Simulation summary

Formula	Symmetry	Case	Functional	Electron affinity [eV]	observed
(102)-oriented SrB2O4 surface	Pbcn, no. 60	terminated by a half-occupied layer of O over a half-occupied layer of B2O2, a half-occupied layer of SrO2, a half-occupied layer of B2O2, a half-occupied layer of O and Sr, from the bulk band edges	r2SCAN	1.3	-
Ca2ZnSi2O7	P-421m	(101) surface, ending in O (out of 3 O) over Ca, 2 O (out of 3 O) and Si, from the bulk band edges	r2SCAN	1.8	-
(110)-oriented CaSn4Te5 surface	I4/mmm, no. 139	terminated by CaSn4Te5 over CaSn4Te5, from the bulk band edges	HSE06	3.5	-
(10-10)-oriented HgCdTe2 surface	P3m1, no. 156	terminated by HgTe over CdTe, from the bulk band edges	HSE06	4.9	-
Ga4SnSb2Se	I-42m	(101) surface, ending in half a plane of Sn over Ga, from the bulk band edges	r2SCAN+rVV10	4.2	-
(001)-oriented Ba2Bi2O2Se3 surface	C2/m, no. 12	terminated by a half-occupied layer of Se over Bi, Se and O, from the bulk band edges	r2SCAN+rVV10	3.5	-
(10-2)-oriented K2Fe(SO4)2·6H2O surface	P21/c, no. 14	terminated by a half-occupied layer of H over a half-occupied layer of H and H, from the bulk band edges	HSE06	0.6	-
ScAl(BO3)2	R-3	(2-1-16) surface, ending in O over B, O, O, O, ScAl and O, from the bulk band edges	HSE06	1.9	-
CdGeO3 ilmenite	R-3	(10-11) surface, ending in O over Ge, from the bulk band edges	HSE06	5.5	-
(11-20)-oriented stillwellite-type BaBPO5 surface	-	terminated by 2 O over 2 O, Ba2P2, 2 O, B, O, 2 O and 2 O, from the bulk band edges	r2SCAN	0.8	-
(010)-oriented C12H8Ca2O6 surface	P21/c, no. 14	terminated by H over HO2, from the bulk band edges	HSE06	2.8	-
(100)-oriented MgZn2S3 surface	Cmc21, no. 36	terminated by ZnS over MgS, from the bulk band edges	HSE06	3.2	-
(11-20)-oriented wurtzite InP surface	-	terminated by InP over InP, from the bulk band edges	HSE06	4.0	InP (zinc blende, F-43m): electron affinity = 4.38 eV (300 K)
(101)-oriented CuSnIrS4 surface	Imma, no. 74	terminated by Sn over Cu, from the bulk band edges	HSE06	3.2	-
(001)-oriented Sr2CrMoO6 surface	C2/m, no. 12	terminated by a half-occupied layer of Cr over O, from the bulk band edges	r2SCAN+U	2.3	-
(10-14)-oriented LaAgTeS surface	R-3m, no. 166	terminated by AgS over LaTe, from the bulk band edges	r2SCAN+rVV10	3.2	-
BaAgTeF	P4/nmm	(101) surface, ending in Te over AgF, from the bulk band edges	HSE06	2.6	-
(001)-oriented K2CdCr2O8·2H2O surface	P-1, no. 2	terminated by H over 2 O, from the bulk band edges	r2SCAN	4.3	-
MgHg3S4	P-43m	(100) surface, ending in half a plane of Hg over 2 S, from the bulk band edges	r2SCAN+rVV10	5.2	-
(01-1)-oriented α-ZnMoO4 surface	-	terminated by O over 2 O, from the bulk band edges	HSE06	3.3	-
(100)-oriented CdSb-type ZnAs surface	-	terminated by As over Zn, from the bulk band edges	r2SCAN	4.4	-
(310)-oriented Na2AuBi surface	Cmcm, no. 63	terminated by Na over Bi, Na and 2 Au, from the bulk band edges	r2SCAN+rVV10	2.2	-
Sr6Bi2AsP	P21/c	(10-1) surface, ending in 2 Sr over Sr, from the bulk band edges	HSE06	2.1	-
Ag2Al2TeS3	C2	(001) surface, ending in S over Al, from the bulk band edges	HSE06	4.1	-
(10-11)-oriented Ca3GeN3 surface	R-3, no. 148	terminated by Ca over N, from the bulk band edges	r2SCAN	1.9	-
(010)-oriented Sr2PtHfO6 surface	P21/c, no. 14	terminated by 2 O over Sr2PtHfO2, from the bulk band edges	r2SCAN	3.4	-
(001)-oriented monoclinic ZrO2 surface	P21/c, no. 14	terminated by O over O and Zr, from the bulk band edges	r2SCAN	3.3	ZrO2 (phase not stated): electron affinity = 2.5 eV
(100)-oriented In4Te3 surface	Pnnm, no. 58	terminated by In over In and InTe3, from the bulk band edges	HSE06	3.7	-
(001)-oriented AgNiF3 surface	Cmcm, no. 63	terminated by F over Ni, from the bulk band edges	r2SCAN+U	4.5	-
BaCaMgF6	P-31c	(10-10) surface, ending in Ca (out of CaMg) over 2 F, 2 F, Mg (out of CaMg) and 2 F, from the bulk band edges	HSE06	-0.4	-
AlTiW2O8	P-1	(010) surface, ending in 2 O over AlTiO2, from the bulk band edges	HSE06	3.3	-
(0001)-oriented BaMg2Sb2 surface	P-3m1, no. 164	terminated by Mg over Sb, from the bulk band edges	r2SCAN+rVV10	3.0	-